{"formula": "Au", "sg": "Fm-3m, #225", "case": "Au-site V at the (111) ISF", "xc": "r2SCAN", "remark": "not checked against measurements; an electronic state is unsure", "ΔE_seg (site adjacent to the fault plane, nearest position, negative = segregation favored) [eV]": 0.076, "E_seg at the most stable site near the fault, negative for binding [eV]": 0.003}
{"formula": "I in place of one Ti atom in the top plane of the Si/Ti-terminated C54-TiSi2(131) surface", "case": "axes a < b < c, I relaxes off the site", "xc": "r2SCAN+rVV10 on rescaled rev-vdW-DF2 geometries", "remark": "the same calculation in rev-vdW-DF2 missed its lab check on pure metals; metastable, as the impurity lies lower away from the site; reference state: metastable, as a structure with a displaced host atom lies lower", "E_seg (vs. equivalent site 4.6 Å deep, negative when this site is preferred) [eV]": -6.52}
{"formula": "SiC", "sg": "P63mc", "case": "Al on C's site at the single Shockley stacking fault (3,1) on (0001), 4H polytype, Zhdanov numbers counted towards the Si face, charge -1", "xc": "HSE06 on r2SCAN geometries (VASP)", "remark": "not checked against measurements; uncertain by about 0.005 eV from the potential step across the fault", "energy change on moving the guest from a bulk cubic site on its lower-energy side of the polar fault to the site nearest the fault plane (negative if bound) [eV]": -0.099}
{"formula": "AlN", "sg": "P6_3mc, #186", "case": "interstitial helium atom at an I₁-type stacking fault on (0001), charge 0", "xc": "PBEsol on r2SCAN geometries", "remark": "not checked against measurements", "ΔE_seg, most favourable site in the fault, negative values favouring segregation [eV]": 0.329, "E_seg at the most stable site near the fault, negative for binding [eV]": -0.003}
{"formula": "substitutional C at a site 2.2 Å below the Ti(0001) surface", "xc": "rev-vdW-DF2", "remark": "this method missed its lab check on pure metals; magnetic, but relaxed without spin; a whole plane shifted sideways, so it may depend on the slab's size; metastable, as a structure with a displaced host atom lies over 1 eV lower; reference state: metastable, as a structure with a displaced host atom lies over 1 eV lower", "E_seg (vs. equivalent site 4.5 Å deep, negative when this site is preferred) [eV]": -0.64}
{"formula": "Ru", "sg": "P6_3/mmc, #194", "case": "substitutional Ir solute on the Ru site at the (0001) growth fault (I1)", "xc": "r2SCAN", "remark": "not checked against measurements", "ΔE_seg (site adjacent to the fault plane, nearest position, negative = segregation favored) [eV]": -0.085}
{"formula": "InP", "sg": "F-43m, #216", "case": "C_P at the (111) CTB, a rotation twin, charge -1", "xc": "HSE06 on r2SCAN geometries (VASP)", "remark": "not checked against measurements; uncertain by about 0.005 eV from the potential step across the fault", "dopant segregation energy at the site closest to the fault plane, taken from the side of the polar fault with the lower dopant energy, negative values meaning segregation is favored [eV]": 0.021, "dopant segregation energy at the most favorable site near the fault, taken from the side of the polar fault with the lower dopant energy, negative values meaning segregation is favored [eV]": 0.009}
{"formula": "Ag", "sg": "Fm-3m, #225", "case": "Nb_Ag at the (111) CTB", "xc": "PBEsol on r2SCAN geometries", "remark": "not checked against measurements; this method finds another magnetic state", "ΔE_seg (site adjacent to the fault plane, nearest position, negative = segregation favored) [eV]": 0.075, "E_seg at the most stable site near the fault, negative for binding [eV]": 0.015}
{"formula": "Cu", "sg": "Fm-3m, #225", "case": "Nb_Cu at the unstable stacking fault along the 1/6[11-2] slip path on (111)", "xc": "RPBE on r2SCAN geometries", "remark": "not checked against measurements", "ΔE_seg (site adjacent to the fault plane, nearest position, negative = segregation favored) [eV]": -0.036}
{"formula": "AlP", "sg": "F-43m, #216", "case": "Al-site Sc at the (111) ISF, charge 0", "xc": "r2SCAN (VASP)", "remark": "not checked against measurements", "ΔE_seg (site adjacent to the fault plane, nearest position, negative = segregation favored) [eV]": -0.084, "change in the fault energy per 1% of sites (of the Al sites, estimated for a dilute random solution) [mJ/m²]": -1.8}
{"formula": "GaAs", "sg": "F-43m, #216", "case": "C_As at the (110) APB, after sliding sideways from the ideal structure, charge -1", "xc": "PBEsol on rescaled r2SCAN geometries (VASP)", "remark": "not checked against measurements; the reference site may not be converged", "ΔE_seg (site adjacent to the fault plane, nearest position, negative = segregation favored) [eV]": 0.075, "E_seg at the most stable site near the fault, negative for binding [eV]": -0.074}
{"formula": "Ge", "sg": "P63/mmc", "case": "P on Ge's site at the I3 (T2) stacking fault on (0001), charge +1", "xc": "r2SCAN (VASP)", "remark": "not checked against measurements", "ΔE_seg (site adjacent to the fault plane, nearest position, negative = segregation favored) [eV]": 0.004, "E_seg at the most stable site near the fault, negative for binding [eV]": 0.003}